Computed values

r2SCAN run on hafnium(IV) silicate (I4_1/amd), sodium interstitial migration, path: the lowest for long-range travel along one line, charge +1 (remark: not checked against measurements) finished: migration barrier = 0.17 eV, ΔV_m (> 0 if the migration barrier rises under compression) = 0.5 Å3, strain derivative of the migration barrier for biaxial strain in the (001) plane (tensile positive) = -26 meV/%, strain derivative of the migration barrier for uniaxial stress along [100] (tensile strain positive) = -12 meV/%
r²SCAN+rVV10 run on bare (110) surface of rutile TiO2, surface O atom (bonded to 3 Ti, and to Mo of the adsorbate; 1.3 Å below the adsorbate-free surface's top heavy atom) beside the adsorbed product of the step MoO2Cl2 → MoO2Cl* + Cl*, coverage 0.87 per nm² (remark: the product may have lower forms) finished: minimum bond distance r_min(O–Ti) = 1.95 Å, d_max(O–Ti) = 2.11 Å, surface–adsorbate O–Mo bond length = 2.36 Å
r²SCAN+rVV10 with HSE06 band edges run on zinc telluride, substitutional tin impurity at the tellurium site finished: maximum stable charge state, q_max = 1 e, lower limit of the stable charge states = -2 e
RPBE ΔSCF on r²SCAN+rVV10 geometries run on bare Ir(111), C atom (in C9H15Pt; bonded to 3 H and Pt; C-Pt 2.04 Å; one of 2 alike) of the adsorbed product of the step Pt(MeCp)Me3 → C9H15Pt* + H* (Pt(MeCp)Me3 dissociates at a C-H bond of the ring's methyl), coverage 0.98 per nm² (remark: its lab check passed, but had no case like this; the product may have lower forms; a charge-transfer final state, so the main line may lie higher) finished: C 1s XPS peak position on a Fermi-referenced binding-energy scale calibrated with one measured line = 284.19 eV
r²SCAN+rVV10 run on a single Cl adatom on Ru(0001) (remark: this method missed its lab check on barriers; the program warned about an electronic state) finished: adatom migration barrier for hopping in the most favorable direction = 0.211 eV
optB88-vdW//PBE0-D3(BJ) run on gas-phase reaction Co2(CO)8 → Co2(CO)7 + CO (remark: not checked against measurements; a ground state's spin is unsure) finished: 298 K enthalpy of reaction = 156.3 kJ/mol
r²SCAN ΔSCF run on amorphous Ta2O5 film with TiN(001) top and bottom electrodes and 5.2 × 10¹⁴ cm⁻² of extra oxygen, Ti atom (bonded to 5 N at 1.94 to 2.13 Å; in the electrode's outer plane) in a stack (remark: atoms' shifts narrowly missed their lab check; one small model of the interface) finished: Fermi-level-referenced Ti 2p3/2 binding energy (calibrated with one measured line) = 455.43 eV, Ti 2p core-level shift relative to the mean binding energy inside the electrode = 0.38 eV
HSE06 run on ferroelectric lithium metatantalate, substitutional lanthanum impurity at the tantalum site (remark: a further charge may be stable) finished: maximum stable charge state, q_max = 4 e, lower limit of the stable charge states = -2 e
r²SCAN + harmonic transition-state theory run on O vacancy in the vicinity of the a-SiO2/a-Al2O3 interface, 0.9 Å into the amorphous SiO2 from interface 1, total charge 0, reaction: Si-Si + H2 → Si-H + H-Si (remark: one path at one site in one model; only H's modes are counted; no tunnelling; not checked against measurements) finished: hydrogen/deuterium rate ratio of the forward reaction at 125 °C = 1.5, hydrogen/deuterium rate ratio of the forward reaction at 400 °C = 1.8, deuterium kinetic isotope effect (k_H/k_D) for the backward reaction at 125 °C = 2.6, deuterium kinetic isotope effect (k_H/k_D) for the backward reaction at 400 °C = 1.9
r²SCAN+rVV10 run on α-cristobalite SiO2(101) with 4.9 single silanols per nm², band of the O-C stretch of CH3 bonded to O (the 2nd highest in wavenumber of 3 such; one mode per cell) at the reacting site after the step O-H* + Hf(OMe)4 → O-Hf(OMe)3* + MeOH, 1.6 nm² cell (remark: the product may have lower forms) finished: average length of the bonds undergoing the stretching vibration = 1.414 Å, longitudinal interatomic force constant (Cartesian IFC) of the bond = 21.4 eV/Å², contribution of the assigned motion to the band = 57 %
rev-vdW-DF2 run on SiMe3(OMe) adsorbed on Mo(110), with half a layer of O in threefold hollows (2×1), coverage 0.89 per nm², intact (remark: at best metastable, as a reacted form is lower in r2SCAN+rVV10) finished: length of the shortest adsorbate-to-surface O-Mo bond = 2.50 Å
transition-state theory on ωB97M-V//r²SCAN+rVV10 run on Si0.5Ge0.5(100)-(2×1) slab with every dimer atom bonded to a single H, etch step (*Ge)2(*SiH)GeF + HF(g) → (*Ge)(*SiH)GeF2 + *GeH (HF breaking the Ge-Ge back bond), 1.22 nm² cell (remark: r2SCAN+rVV10 missed its lab check on barriers; one random arrangement of the alloy) finished: log10 of the reaction rate per free site (s⁻¹) from the gas at 1 Torr and 25 °C = -19.3, log10 of the reaction rate per free site (s⁻¹) from the gas at 1 Torr and 250 °C = -9.8, log10 of the reaction rate per free site (s⁻¹) from the gas at 1 Torr and 600 °C = -4.6, log10 k_ads→TS (s⁻¹) at 25 °C, adsorbed state as reactant = -17.9, log10 k_ads→TS (s⁻¹) at 250 °C, adsorbed state as reactant = -4.9, log10 k_ads→TS (s⁻¹) at 600 °C, adsorbed state as reactant = 2.1
HSE06 run on interstitial Cl in a stack of orthorhombic Hf0.5Zr0.5O2 between TiN(111) electrodes with 5.6 more O per nm², 1.5 Å from the electrode's outer plane at interface 1, 6.3×10¹³ per cm² (remark: one site in one model; the defect moves or rebonds away from this site; run without spin) finished: electrons donated by the defect to the electrode (Bader) = 0.50, atoms-in-molecules (AIM) net charge on the chlorine atom = -0.83 e
r²SCAN-D4//ωB97X-D3(BJ) run on electron-impact polar dissociation of ScI gas to I⁻ + Sc⁺ (remark: not checked against measurements; a ground state's spin is unsure; an electronic state is unsure) finished: thermodynamic energy threshold E_thr at 0 K = 6.68 eV
scalar-relativistic MP2 run on single gas-phase pair of neutral Co and Pb atoms, lowest electronic state found, head-on collision, by centre-of-mass energy (remark: not checked against measurements) finished: closest-approach distance at 300 eV = 0.898 Å
DD-PBE0 + transition-state theory with r²SCAN prefactors run on O vacancy holding two H in amorphous In-Ga-Zn oxide (In:Ga:Zn = 5:1:3), mean over sites (remark: a learned potential made the glass; not checked against measurements; a larger cell would probably lower r2SCAN's barrier at most sites) finished: log10 of the lowest-barrier reaction rate (per second) from two H on metals to one H on metal and a hydroxyl at 100 °C in charge state 0 = -4.6, log10 of the lowest-barrier reaction rate (per second) from two H on metals to one H on metal and a hydroxyl at 250 °C in charge state 0 = 0.4, log10 of the lowest-barrier reaction rate (per second) from two H on metals to one H on metal and a hydroxyl at 400 °C in charge state 0 = 3.3